DFT results

O3-sodium titanium disulfide | r²SCAN | real relative permittivity (n² − k²) at 633 nm: 5.8 | ε$_2$ at 633 nm: 0.64
La-Mg-Ni-Pd compound La$_2$Mg$_4$NiPd (Amm2) | r²SCAN | real relative permittivity (n² − k²) at 633 nm: -8.3 | ε$_2$ at 633 nm: 24